When the fifth transition state in the aqueous cleavage of the Si-O bond of SiF3-OSiH3 (a cluster model of SiO2) by NH2OH (by its O) (3 further explicit waters, etchant at 1 mol/L, associative path; at this point: H transfer) is calculated with B3LYP-D4/C-PCM, the length of the Si–O bond to the leaving group is 1.815 Å and the imaginary frequency (absolute value) is 303 cm^-1.
When the Si$_\text{Al}$–Sc$_\text{Al}$ center in 2H-AlN (most favourable atomic arrangement for each defect charge) is calculated with DD-r2SCAN (remark: not checked against measurements), the relaxation volume ΔV$_{rel}$ of the 0 charge state is 5.7 Å^3, the biaxial strain coefficient of the formation energy, (001) plane, tensile strain positive, charge state q = 0 is -139 meV/%, the dE_f/dε for uniaxial stress ∥ [100] (ε > 0 in tension, q = 0, min. over orientations) is -57 meV/% and the highest slope of formation energy vs. tensile strain among defect orientations, uniaxial stress along [100], charge 0 is -35 meV/%.
We ran HSE06 + transition-state theory with r2SCAN prefactors on a-In-Hf-O (In:Hf = 5:1) containing an H_i defect (average over sites) (remark: a learned potential made the glass; not checked against measurements) and found that its log10 of the proton hop rate (s⁻¹) to another O, lowest-barrier hop, charge state +1, 100 °C is 4.7, its log10 of the proton hop rate (s⁻¹) to another O, lowest-barrier hop, charge state +1, 250 °C is 7.0 and its log10 of the proton hop rate (s⁻¹) to another O, lowest-barrier hop, charge state +1, 400 °C is 8.3.
We ran r2SCAN on rhombohedral (R3m) InGaZnO$_4$ in which 4% of the Zn is replaced by Ti ([Ti] = 4.9×10²⁰ cm⁻³) (Ga and Zn ordered into separate layers, periodic impurities in the neutral charge state, lattice vectors from r2SCAN before doping, SOC off) (remark: the same calculation in HSE06 missed its lab check) and found that its Fermi level relative to the valence band maximum is 2.859 eV, its blue shift of the absorption edge is 1.116 eV, its optical (conductivity) effective mass of electrons is 0.425 m_0 and its ħω_p is 1.78 eV.